Calculated properties

Mo-Ru-Ag-Al compound Mo2Ru4AgAl [R-3m, #166], in the Mo2Ru4CuAl lattice; HSE; density of electronic states g(E) within roughly 0.2 eV on either side of the Fermi level: 0.144 states/eV per atom
In-Ti compound InTi5 [P-6m2, #187], at a pressure of 10 GPa; GGA-PBEsol; min. optical phonon freq. at Γ (imag. as negative): 60.45 cm-1